Relaxed structures from a DFT study of an O vacancy holding one H in amorphous Sn-Zn oxide (Sn:Zn = 2:1)

They can include metastable forms and reference structures, such as a clean host or a free molecule. Learned potentials proposed many of the starting structures, and made any amorphous part.

A periodic cell (HO94Sn38Zn19, charge +1), relaxed in r2SCAN:
152
Lattice="12.2339 0 0 0 12.2339 0 0 0 12.2339" pbc="T T T"
O 1.162 6.288 0.042
O 8.675 9.004 0.044
Zn 3.334 4.291 0.314
O 0.473 11.127 0.256
O 4.946 0.959 0.39
O 1.485 3.601 0.425
O 6.839 6.739 0.399
Sn 11.663 9.343 0.445
O 9.396 2.52 0.562
Sn 10.085 0.575 0.738
Sn 8.935 7.106 0.789
O 12.067 1.46 0.86
O 3.75 6.337 0.856
O 10.968 7.481 0.965
O 8.102 0.043 1.072
O 8.963 5.087 1.095
O 10.404 10.744 1.237
O 2.942 10.975 1.216
Sn 5.292 7.57 1.304
O 6.629 2.821 1.408
Sn 1.507 0.326 1.463
Zn 8.423 10.22 1.521
Zn 4.945 11.119 1.531
Sn 12.108 3.445 1.661
Sn 0.662 6.857 1.851
O 4.049 3.826 1.995
Sn 8.405 3.465 2.145
Sn 4.877 2.061 2.245
O 0.527 8.854 2.163
O 8.102 7.789 2.448
O 5.021 9.276 2.377
Zn 2.125 9.833 2.597
O 2.847 1.246 2.726
O 12.222 5.217 2.655
O 10.296 0.504 2.779
O 10.377 3.417 2.809
O 5.615 0.242 2.868
Zn 3.911 5.377 3.108
O 2.273 6.746 3.14
Zn 7.63 0.379 3.154
Zn 11.185 11.034 3.155
O 0.868 11.66 3.193
O 0.399 2.431 3.326
O 5.372 6.794 3.264
O 7.913 10.734 3.302
O 7.494 4.563 3.638
O 8.347 2.135 3.704
O 10.374 9.476 3.938
O 9.852 6.489 3.99
Sn 7.696 6.567 3.973
Sn 10.523 1.82 4.244
Zn 10.934 4.871 4.206
O 5.131 2.545 4.281
O 3.013 9.75 4.253
Sn 1.584 1.246 4.413
Sn 4.894 8.774 4.38
O 6.953 8.386 4.704
Sn 8.526 9.683 4.829
O 3.125 4.862 4.886
Sn 11.057 7.796 4.881
O 0.776 8.304 4.924
Sn 5.065 0.446 5.087
Sn 1.981 6.505 5.12
Sn 7.12 3.1 5.177
O 12.085 1.063 5.347
O 6.964 0.98 5.354
O 10.445 3.43 5.414
O 9.769 0.269 5.531
O 12.136 6.04 5.486
H 3.158 11.806 5.574
O 3.799 7.608 5.709
Sn 1.529 9.993 5.666
O 5.259 10.251 5.782
O 2.194 11.914 5.773
O 7.842 5.989 5.873
O 2.188 2.394 5.953
O 5.704 4.39 6.006
Sn 3.923 3.423 6.084
O 9.653 8.393 6.169
O 11.931 10.478 6.321
O 8 10.54 6.543
Zn 8.211 0.275 6.63
O 4.807 1.718 6.773
Sn 11.286 0.089 6.92
O 8.168 3.355 6.917
Sn 6.277 5.985 7.098
O 1.862 6.544 7.155
Sn 10.176 3.583 7.393
O 6.863 7.873 7.375
Sn 6.345 9.735 7.396
Zn 8.81 7.044 7.479
O 2.261 9.582 7.46
O 0.05 3.896 7.563
O 10.214 5.609 7.574
Zn 10.522 9.454 7.647
Sn 12.208 5.972 7.7
Sn 3.406 7.81 7.763
O 3.027 3.833 7.945
O 0.673 0.642 7.994
O 10.403 1.648 7.964
O 4.493 6.092 7.959
Sn 1.505 2.473 8.059
O 11.817 7.974 8.1
O 7.71 0.941 8.296
Zn 5.841 1.536 8.375
O 10.367 11.269 8.446
O 4.703 9.157 8.515
Zn 2.197 11.677 8.475
O 7.49 5.748 8.701
O 5.735 3.485 8.773
Zn 7.609 3.742 8.891
O 9.293 8.445 8.942
O 2.96 1.183 9.008
Zn 0.958 8.909 9.018
O 6.811 10.494 9.203
Sn 4.215 4.549 9.45
Sn 9.195 1.081 9.578
O 9.484 3.365 9.565
O 2.515 7.848 9.567
O 12.042 5.925 9.75
O 1.078 10.697 9.78
O 0.873 2.937 9.964
Zn 10.696 7.392 9.983
O 5.584 0.596 10.062
Zn 11.424 11.133 10.083
Sn 8.447 9.572 10.326
O 6.824 8.314 10.395
Sn 5.281 9.697 10.423
O 3.733 11.051 10.463
O 2.62 5.211 10.554
O 4.997 6.011 10.582
Sn 6.954 6.342 10.603
Sn 3.849 1.127 10.817
O 11.001 9.303 10.788
O 8.622 11.527 10.751
O 10.789 0.665 10.912
O 7.773 1.813 10.927
O 7.397 4.408 11.048
Sn 0.718 4.669 11.016
O 9.185 6.376 11.042
Zn 0.349 1.558 11.127
O 4.299 3.154 11.114
Sn 2.878 7.137 11.402
Sn 9.375 4.2 11.466
Sn 2.165 10.551 11.533
Sn 6.889 0.18 11.623
O 2.096 0.688 11.732
Zn 6.232 3.067 11.729
O 4.343 8.55 11.837
O 1.527 8.723 11.9
O 11.29 4.194 12.046
O 6.083 10.642 12.098

A periodic cell (HO94Sn38Zn19, charge +1), relaxed in HSE06:
152
Lattice="12.2339 0 0 0 12.2339 0 0 0 12.2339" pbc="T T T"
O 1.133 6.304 0.033
O 8.666 8.997 0.029
Zn 3.321 4.298 0.309
O 0.49 11.132 0.253
O 4.982 1.021 0.36
O 1.462 3.619 0.422
O 6.819 6.771 0.416
Sn 11.681 9.349 0.449
O 9.389 2.521 0.578
Sn 10.088 0.587 0.746
O 3.714 6.348 0.832
Sn 8.931 7.103 0.784
O 12.067 1.456 0.865
O 8.117 0.031 1.026
O 10.956 7.499 0.963
O 8.957 5.083 1.101
O 10.423 10.754 1.224
O 2.95 10.989 1.2
Sn 5.247 7.571 1.297
O 6.636 2.862 1.44
Sn 1.517 0.33 1.457
Zn 8.448 10.236 1.499
Zn 4.961 11.114 1.54
Sn 12.094 3.438 1.655
Sn 0.63 6.85 1.843
O 4.039 3.816 1.988
O 0.529 8.839 2.145
Sn 4.894 2.075 2.247
Sn 8.413 3.471 2.163
O 5.062 9.282 2.362
O 8.155 7.718 2.473
O 12.172 5.214 2.613
Zn 2.102 9.867 2.589
O 2.841 1.244 2.727
O 5.636 0.273 2.823
O 10.284 0.508 2.779
O 10.377 3.396 2.819
Zn 7.626 0.378 3.122
Zn 3.85 5.364 3.109
O 0.86 11.657 3.15
O 2.191 6.691 3.155
O 5.222 6.843 3.248
Zn 11.177 11.033 3.157
O 0.419 2.456 3.313
O 7.941 10.732 3.292
O 8.337 2.138 3.709
O 7.532 4.577 3.67
Sn 7.844 6.543 4.035
O 10.364 9.475 3.973
O 9.923 6.491 4.052
Sn 10.505 1.813 4.247
Zn 11.005 4.857 4.231
O 3.002 9.691 4.228
O 5.149 2.561 4.276
Sn 4.876 8.7 4.346
Sn 1.585 1.272 4.401
O 6.983 8.321 4.671
Sn 8.499 9.659 4.814
O 3.108 4.861 4.91
Sn 11.079 7.828 4.939
O 0.778 8.31 4.94
Sn 5.066 0.508 5.105
Sn 1.972 6.505 5.14
Sn 7.126 3.109 5.194
O 12.084 1.044 5.3
O 6.962 1.031 5.398
O 10.473 3.415 5.421
H 3.17 11.786 5.448
O 12.148 6.056 5.515
O 9.778 0.301 5.56
O 3.745 7.587 5.711
Sn 1.562 9.988 5.663
O 2.217 11.902 5.665
O 5.234 10.104 5.769
O 2.201 2.394 5.948
O 7.872 5.963 5.923
O 5.711 4.399 6.008
Sn 3.921 3.445 6.099
O 9.647 8.4 6.187
O 11.97 10.495 6.297
O 7.945 10.529 6.501
Zn 8.206 0.255 6.64
O 4.808 1.772 6.786
Sn 11.311 0.094 6.905
O 8.19 3.362 6.92
Sn 6.294 5.96 7.128
O 1.851 6.527 7.174
Sn 10.191 3.572 7.39
O 6.869 7.846 7.362
Sn 6.319 9.685 7.373
Zn 8.822 7.034 7.51
O 2.267 9.565 7.45
O 0.058 3.9 7.568
O 10.228 5.585 7.597
Sn 12.208 5.97 7.719
Zn 10.521 9.456 7.662
Sn 3.394 7.789 7.757
O 0.711 0.665 7.931
O 10.432 1.653 7.984
O 3.031 3.837 7.954
O 4.502 6.089 7.96
Sn 1.51 2.493 8.066
O 11.814 7.97 8.097
O 7.734 0.954 8.309
Zn 5.864 1.573 8.378
O 10.41 11.271 8.417
O 4.696 9.113 8.513
Zn 2.195 11.709 8.521
O 7.491 5.761 8.735
O 5.746 3.526 8.777
Zn 7.626 3.761 8.904
O 2.942 1.215 9.042
O 9.293 8.458 8.976
Zn 0.966 8.922 9.002
O 6.773 10.459 9.173
Sn 4.213 4.558 9.457
Sn 9.205 1.111 9.587
O 9.483 3.355 9.593
O 2.506 7.839 9.559
O 12.04 5.926 9.757
O 1.073 10.711 9.785
O 5.572 0.606 10.05
O 0.853 2.949 9.962
Zn 10.699 7.403 10.015
Zn 11.399 11.116 10.092
Sn 8.386 9.561 10.322
O 6.796 8.3 10.398
Sn 5.253 9.682 10.404
O 3.72 11.043 10.445
O 2.609 5.221 10.554
O 4.998 5.998 10.587
Sn 6.94 6.333 10.634
O 8.602 11.507 10.696
Sn 3.858 1.153 10.825
O 11.051 9.287 10.804
O 10.768 0.662 10.925
O 7.776 1.801 10.934
Sn 0.708 4.674 11.019
Zn 0.351 1.569 11.139
O 4.293 3.17 11.1
O 7.397 4.407 11.071
O 9.169 6.368 11.062
Sn 2.847 7.148 11.396
Sn 9.364 4.194 11.486
Sn 2.167 10.561 11.53
Sn 6.891 0.165 11.581
O 2.113 0.707 11.744
Zn 6.231 3.056 11.754
O 4.332 8.54 11.819
O 1.544 8.739 11.9
O 11.28 4.177 12.037
O 6.064 10.654 12.055
